DFT-r2SCAN run on TaNb2N3 (P-6m2, no. 187) finished: energy of formation = -1.34 eV per atom
CHGNet 0.3.0 (machine-learned potential) run on HfZrO4 (Pmmn, no. 59), (010) facet, 3.6 Å film finished: surface energy = 0.69 J/m²
DFT-PBE run on NaMnO2 (P2/c), Mg substituting for Na, 1 in 8 finished: lattice constant a = 2.892 Å, lattice constant b = 6.249 Å, lattice constant c = 5.643 Å, mean distance from the doped site to its 6 nearest neighbours = 2.192 Å, change in volume per atom = -1.711 %
DFT-PBEsol run on Rh3Co2Ni (R32, no. 155) finished: volume = 12.3 Å³ per atom